Calculated properties

formula  symmetry  case  method  result
orthorhombic Al₄Co  Cmmm  -  r²SCAN  root mean square Fermi velocity 7.83 10⁵ m/s; ωp (E ∥ a) 5.84 eV; Drude plasma frequency for E ∥ b 3.62 eV; Drude plasma frequency for E ∥ c 4.31 eV
monoclinic InAu₂Te₃ (331̄) surface  Cc  -  r²SCAN+rVV10  surface energy 0.4 J m⁻²
triclinic Ti₃MgLa₂Ca₂O₁₂  P1̄  -  DD-r²SCANH with spin-orbit coupling  DD-r²SCANH direct–fundamental gap difference Eg,dir − Eg 0.00 eV
rhombohedral YNaSe₂  R3̄m  -  r²SCAN  volumetric mass density 4.39 g/cm³; formation energy with respect to competing phases -147 meV per atom; cohesive energy Ec 4.57 eV atom⁻¹
triclinic NiAsO₃  P1  -  r²SCAN+U, at 300 K with vibrations  finite-temperature volume V at 300 K (r²SCAN+U, vibrations included) 12.16 Å3/atom
monoclinic W₇FeLi₁₁O₂₈  Cm  -  r²SCAN+U  thermal-conductivity-weighted median phonon mean free path Λ50 at 300 K (Boltzmann transport, r2SCAN with Hubbard U) 28.5 nm; 4-phonon to total scattering rate ratio τ_4ph⁻¹/τ_tot⁻¹ for heat-carrying modes (phonon BTE, r2SCAN+U, 300 K) 12.4 %
trigonal ZnMgCaAs₂  P3m1  -  r²SCAN  κL along a at 300 K (BTE, r2SCAN) 4.81 W m⁻¹ K⁻¹; b-axis lattice thermal conductivity at 300 K from the Boltzmann transport equation with r2SCAN 4.81 W m⁻¹ K⁻¹; r2SCAN BTE lattice thermal conductivity along c at 300 K 3.23 W m⁻¹ K⁻¹; phonon MFP at 50% of cumulative κL at 300 K from the Boltzmann transport equation with r2SCAN 20.1 nm; κL (avg., isotopically pure, 300 K, r2SCAN-BTE) 4.37 W m⁻¹ K⁻¹; four-phonon contribution to the total scattering rate of heat-carrying phonons at 300 K (BTE, r2SCAN) 9.8 %
tetragonal BiNi₂S  P4/nmm  -  r²SCAN  volume 17 Å3/atom
Y2PdSe  R-3m  -  r²SCAN+rVV10, from the Fermi surface  direction-averaged plasma frequency 3.29 eV
CaY2BeO5  Pna21  -  DD-RSH-CAM with spin-orbit coupling  theoretical smallest vertical gap relative to the band gap Eg, both from DD-RSH-CAM 0.00 eV
monoclinic Mo₂Ti₂C₃  C2/m  -  r²SCAN  volumetric mass density 6.78 g/cm³; formation energy with respect to competing phases 35 meV per atom; cohesive energy Ec 6.83 eV atom⁻¹; density of states at the Fermi energy 0.35 per eV per atom
tetragonal Be₄Te₃Se  I4̄2m  temperature: 900, bands: hse06, carriers: electrons, doping: 19  AMSET without the carriers' screening of phonons (r²SCAN's bands fitted to HSE06's, with spin-orbit coupling)  Seebeck coefficient calculated with AMSET at 900 K and an electron concentration of 10¹⁹ cm⁻³ -413 uV/K; AMSET power factor at 900 K and optimal electron doping 32.4 μW/(cm K²); n-type PF_max at 900 K (AMSET, best axis) 33.1 μW/(cm K²); AMSET peak σS² along the most favourable axis divided by σS² along the least favourable axis at equal n-type doping and 900 K 1.1; peak n-type ZT at 900 K with an assumed lattice thermal conductivity 1.42